DFT results

r2SCAN+rVV10 predicts that a freestanding SnO2 thin film with (001) surfaces and 6 cation layers derived from the orthorhombic α-PbO2-type structure (Pbcn) (indexed on a 4.7 × 5.7 × 5.2 Å cell, bare) (remark: not checked against measurements) has a mean effective coordination number CN_eff for cation plane 1 from the top surface and its counterpart from the bottom surface of 4.8, a mean effective coordination number CN_eff for cation plane 2 from the top surface and its counterpart from the bottom surface of 5.9 and a mean effective coordination number CN_eff for cation plane 3 from the top surface and its counterpart from the bottom surface of 6.0.
r2SCAN+rVV10 gives the removal of one surface atom as SiCl(g) on Si(110), with one H on each top Si atom, after replacing 0.8 H per nm² by Cl (1.25 nm² cell) (remark: not checked against measurements; an upper bound) a removal energy of the most easily removed site found, with surface species providing any ligands of 5.72 eV.
DFT-r2SCAN gives interstitial hydrogen in amorphous indium gallium zinc oxide (In:Ga:Zn = 3:1:1) (Fermi level at the conduction band minimum, against ½H2) (remark: a learned potential made the glass; not checked against measurements) a standard deviation over samples of the lowest formation energy among all sites, charge +1 of 0.12 eV and a standard deviation across samples of the formation energy at the most stable site in charge state -1 (hydride only for charge -1) of 0.13 eV.
r2SCAN-D4//ωB97X-D3(BJ) gives gaseous OsO2Cl (name: chlorodioxoosmium) (remark: not checked against measurements) an IP_vert of 9.88 eV, an adiabatic ionization potential of 9.78 eV, an EA_vert of 2.31 eV, an adiabatic electron affinity EA_ad of 2.50 eV and a vertical detachment energy (VDE) of the anion of 2.69 eV.
DFT-r2SCAN predicts that the Σ3 (110)/(114)[1-10] asymmetric tilt grain boundary in fcc Ir has a largest interstitial void radius, measured to the nearest nucleus of 2.08 Å.
r2SCAN+rVV10//rev-vdW-DF2 gives the reaction N2* → 2 N* on Si-terminated tetragonal MoSi2(112) precovered with 16.9 Si per nm² (1.24 nm² cell) (remark: not checked against measurements; the surface itself rearranges; the layer rearranges into a lower form than its reference; the layer has a lower arrangement that the search missed) a Δ_rE for separately adsorbed species of -1.57 eV.
r2SCAN ΔSCF on r2SCAN+rVV10 geometries gives a Hf atom (bonded to 4 Br, and to 2 O of the surface) of intact adsorbed HfBr4 on amorphous HfO2 surface at a coverage of 6.7 OH per nm² (coverage 0.84 per nm²) (remark: not checked against measurements; one small patch, and a learned potential made the glass; less sure for a transition metal in a compound) a Hf 4f7/2 core-level shift with respect to Hf bound to 4 Br atoms in gaseous HfBr4 of -2.26 eV, an initial-state part of BE(Hf 4f7/2) − BE(4f7/2 of Hf bonded to 4 Br in HfBr4 gas) of -1.35 eV and a final-state contribution to the Hf 4f7/2 core-level shift relative to Hf bonded to 4 Br in gas-phase HfBr4 of -0.91 eV.
ωB97M-V/C-PCM//B3LYP-D4 gives the aqueous cleavage of the B-O bond of [B(OH)F2-OSiH3]⁻ (a cluster model of borosilicate glass) by F⁻ (3 further explicit waters, etchant at 1 mol/L, dissociative path) (remark: this method missed its lab check; the change with temperature is unreliable; continuum solvation is poor at so high a charge) a common logarithm of the transition-state theory (TST) rate per bond per second in 1 molar etchant at 80 °C of -8.3.
DFT-r2SCAN gives Ag migration by the interstitial mechanism in Ta (Im-3m) (remark: not checked against measurements; activation energies built on it missed their lab check) a 3D migration barrier of 0.11 eV.
RPBE gives Li on Al's site in theta-CuAl2 (I4/mcm) (remark: not checked against measurements) an Ω_rel of 0.0 Å^3, a slope of the defect formation energy versus biaxial strain in the (001) plane (tensile positive) of -19 meV/% and a ∂E_form/∂ε for [100] uniaxial loading with free lateral relaxation, tensile strain positive of -6 meV/%.
rev-vdW-DF2 predicts that the reaction MoOF* → MoF* + O* on Mo(321) (remark: this method puts whole depositions too far uphill) has a Δ_rE for separately adsorbed species of -0.10 eV.
DFT-r2SCAN predicts that an O atom (bonded to 2 In and 1 Ga; 2.96 Å from the defect) at an O vacancy (charge 0; the missing O was bonded to 1 In, 2 Ga and 1 Zn; nearest metals Ga at 1.6 Å, In at 1.7 Å, Ga at 2.1 Å, Zn at 2.5 Å and Zn at 3.6 Å) in amorphous In-Ga-Zn oxide (In:Ga:Zn = 1:2:1) (remark: such values missed their lab check; a learned potential made the glass) has a ¹⁷O quadrupolar coupling constant C_Q of 4.49 MHz and a η_Q of 0.45.
r2SCAN+rVV10 gives a free-standing (010) film of 6 cation layers cut from monoclinic (P21/c) Hf0.5Zr0.5O2 (Hf and Zr in alternate planes, with 1 HF taken up on each face per 27 Å² cell) (remark: not checked against measurements) a mean effective coordination number CN_eff for cation plane 1 from the top surface and its counterpart from the bottom surface of 6.2, a mean effective coordination number CN_eff for cation plane 2 from the top surface and its counterpart from the bottom surface of 6.7 and a mean effective coordination number CN_eff for cation plane 3 from the top surface and its counterpart from the bottom surface of 6.8.
r2SCAN+rVV10 gives the reaction RuO3(OH)* + H2 → RuHO2(OH)2* on AlN(0001), with NH2 on three in four of the top Al atoms and NH3 on the rest, carrying the product of N-H* + RuO4 → N-RuO3(OH)* (1.00 nm² cell) (remark: not checked against measurements; other bonds change too; the polar slab has an unscreened field; the reference surface relaxed to a lower form; the surface rearranged as it relaxed) an energy of the adsorbed products relative to the separated reactants of 0.50 eV.
PBE0-D3(BJ) gives the gas-phase reaction B(NHtBu)3 → B(NH2)(NHtBu)2 + Me2C=CH2 (remark: not checked against measurements) a heat of reaction at 298 K (ΔH, negative if exothermic) of 62.5 kJ mol⁻¹ and a ΔS of reaction at T = 298 K and p = 1 bar of 209 J/(mol K).
transition-state theory on rev-vdW-DF2//r2SCAN+rVV10 (no better than guessing on published processes) gives the initial uptake of HfCl4 after the inhibitor butylphosphonic acid (100 Pa; a layer with a one-molecule gap in each cell wherever it stays) on bare C54-TiSi2(001) vs. a-SiO2 (4.1 OH/nm²) (precursor at 10 Pa) (remark: this method missed its lab check on sticking probabilities; first steps on ideal surfaces, not a film's selectivity; one patch of a glass that a learned potential made; the limits are for a further step that takes 1 s or no time; the slab has a lower form; this approach missed its lab check on selectivity; uptake on SiO2 may be too high; uptake on TiSi2(001) is rough) a lower bound of log10 of the TiSi2(001)-to-SiO2 uptake-rate ratio at 250 °C of -5.0 and an upper estimate of the log10 relative uptake rate, TiSi2 (001) versus SiO2, at 250 °C of 0.0.